Computed values

We ran ωB97M-V/SMD//B3LYP-D4 on the first transition state of Ge-Si bond breaking in the wet etching of SiGe by aqueous OH⁻ (cluster model Ge(SiH3)3-SiH3) (3 further explicit waters, etchant at 1 mol/L, direct path with no adduct; at this point: Ge-O forms and Ge-Si breaks) and found that its Wiberg bond order (WBO) of the germanium–silicon bond to the leaving group is 0.78, its partial charge on the central Ge from IAO population analysis is -0.03 e, its leaving Si atom charge (IAO) is 0.18 e and its Wiberg bond index of the forming Ge–O bond is 0.22.

When the transition state in the aqueous cleavage of the Ge-Si bond of Ge(OSiH3)(SiH3)2-SiH3 (a cluster model of SiGe under its native oxide) by HF (3 further explicit waters, etchant at 1 mol/L, direct path with no adduct; at this point: Ge-F forms, Ge-Si breaks and 3 H transfers) is calculated with ωB97M-V/SMD//B3LYP-D4, the Wiberg bond order (WBO) of the germanium–silicon bond to the leaving group is 0.06, the partial charge on the central Ge from IAO population analysis is 0.86 e, the leaving Si atom charge (IAO) is -0.14 e and the Wiberg bond index of the forming Ge–F bond is 0.56.